Calculated properties

formula, space group, system, method, remark, result
6H-BaFeO3, P63/mmc, "As substituting for Fe (site 2 of 2), 1 in 6", DFT-PBEsol, -, density of states within about 0.4 eV of the Fermi level 0.221 states/eV per atom; spin polarisation near the Fermi level -77.27 %; net spin moment of the cell 17 μB; largest spin moment on one atom 3.559 μB
V2Mo2S4TeSe3, Pm, -, r2SCAN+D3(BJ), -, density of states within about 0.4 eV of the Fermi level 0.229 states/eV per atom; spin polarisation near the Fermi level -37.75 %; largest spin moment on one atom 1.009 μB
monoclinic La3Ag5Zn6, #12, -, DFT (LDA), -, density of states within about 0.4 eV of the Fermi level 0.581 states/eV per atom
tetragonal ZrCoSi, #129, "Al_Si defect, 1 in 8", SG4, -, density of states within about 0.4 eV of the Fermi level 0.748 states/eV per atom
tetragonal Mg2HfPd9, #123, -, DFT-PBEsol, -, density of states within about 0.4 eV of the Fermi level 0.789 states/eV per atom
spinel Yb2MnS4, -, "v_Yb^0 defect, 28-atom cell", PBEsol+SOC, doubtful; 4f moments left out, "density of states within about 0.4 eV of the Fermi level 0.319 states/eV per atom; net spin moment of the cell 17 μB; largest spin moment on one atom 3.967 μB; largest orbital moment on one atom, in size 0.018 μB"
monoclinic Nb4IrPd3Si4, #6, "Ga_Si defect (site 4 of 4), 1 in 8", DFT-PBEsol, -, density of states within about 0.4 eV of the Fermi level 0.522 states/eV per atom
tetragonal Ba2MgGa7, #115, "La_Ba defect, 25% La", DFT-PBEsol, doubtful, density of states within about 0.4 eV of the Fermi level 0.320 states/eV per atom
orthorhombic MgSc4In3, #51, -, r2SCAN+D3(BJ)-ATM+SOC, -, density of states within about 0.4 eV of the Fermi level 0.735 states/eV per atom
Ga3N2P, I-4m2, "neutral Ga vacancy (next to 2 N and 2 P), 30-atom cell", DFT-PBEsol, -, density of states within about 0.4 eV of the Fermi level 0.129 states/eV per atom
tetragonal RhSn2, #140, -, DFT (LDA), -, density of states within about 0.4 eV of the Fermi level 0.413 states/eV per atom
Zr3Pd2In, P4/mmm, -, DFT (r2SCAN), -, density of states within about 0.4 eV of the Fermi level 0.858 states/eV per atom